Computed values

Crystal & Space group & System & Method & Calculated energy gap [eV] \\
\hline
TiScY$_{2}$O$_{6}$ & R-3, rhombohedral & - & B1WC & 1.94 \\
VSiC$_{2}$ & P3m1, trigonal & - & HSE06 & 0.00 \\
Pb5SnSe6 & P-3m1 & +3% uniaxial strain along [0001], other dimensions held & r²SCAN+rVV10 & 0.33 \\
Sn$_{6}$PdCo & R-3, rhombohedral & - & r2SCAN & 0.00 \\
Ti3Au5 & P4/mmm & +1.5% shear strain between [001] and [100] & PBEsol+DMFT & 0.00 \\
CF4 & Fdd2 & - & DD-PBE0 & 16.84 \\
CrCs$_{3}$O$_{8}$ & I-42m, tetragonal & - & HSE06 & 3.80 \\
WTiRb$_{2}$N$_{4}$ & I-4, tetragonal & (001) in-plane biaxial strain of +2%, no out-of-plane cell relaxation & PBEsol & 1.67 \\
In$_{3}$Sc$_{4}$Se & Cmmm, orthorhombic & same cell size and shape as Sc$_{4}$In$_{3}$Te & PBEsol & 0.00 \\
Mo$_{2}$PtSe$_{2}$Te$_{4}$ & P-6m2, hexagonal & biaxial ε$_{∥}$ = +2%, (0001) plane & HSE06 & 0.00 \\
ordered GaTe$_{0.125}$Se$_{0.5}$S$_{0.375}$ & P3m1, trigonal & - & mBEEF & 0.68 \\
CSe$_{2}$ & P4$_{2}$/mnm, tetragonal & under 2 GPa pressure & HSE06+D3 & 2.45 \\